## hexagonal Ru (space group P63/mmc, no. 194), cleavage fracture on a (0001) plane decorated with Ca_Ru substitutional defects, 3.95 Ca per nm² or 1 per 4 primitive cells of the plane, neutral cell, cut between atomic planes 2.13 Å apart
PBEsol on rescaled r²SCAN geometries results
remark: not checked against measurements
energy per unit cross-sectional area to cleave into two relaxed surfaces: 3.79 J/m^2

## cubic titanium carbide (TiC) (space group Fm-3m, no. 225), cleavage along the (110) plane, with a stepped cut in a cell of 4.33 × 6.12 Å
RPBE on rescaled r²SCAN geometries results
remark: not checked against measurements
relaxed W_sep (two-surface total, lowest-energy r2SCAN geometry found): 4.70 J/m^2

## L12 Al3Sc(111) / about 10 Å of melt-quenched TiN / L12 Al3Sc(111) junction, the lowest in energy of 3 small samples, listed from the bottom up, close-packed rows parallel, the two leads twinned
RPBE results
remark: the same calculation in r2SCAN missed its lab check; a learned potential made the glass; the film has reacted with the leads; the parted faces rebuild
relaxed W_sep at the weakest rigid cut: 1.90 J/m^2

## hexagonal Co (space group P63/mmc, no. 194), cleavage along a (0001) plane decorated with H interstitials, 4.78 H per nm² or 1 per 4 primitive cells of the plane, neutral cell, cut between atomic planes 1.98 Å apart
r²SCAN on rescaled PBEsol geometries results
remark: not checked against measurements
energy per unit cross-sectional area to cleave into two relaxed surfaces: 3.87 J/m^2